Computed values

1. InGaZnO₄ (amorphous, low density, 5.53 g/cm³), O atom (bonded to 1 In, 1 Ga and 2 Zn; 3.86 Å from the defect) at interstitial H (charge +1; as a hydroxyl; nearest metals Ga at 2.4 Å, In at 2.7 Å, Ga at 2.8 Å, Zn at 2.9 Å and In at 3.5 Å): r2SCAN meta-GGA (remark: not checked against measurements; a learned potential made the glass; without the cell's charged background, about 0.2 eV higher per unit of positive charge; with the core hole its sign may differ) O 1s binding energy shift without final-state effects, relative to the O average in the defect-free film 0.40 eV, initial-state O 1s core-level shift (CLS) from the same atom's binding energy in the pristine structure -0.11 eV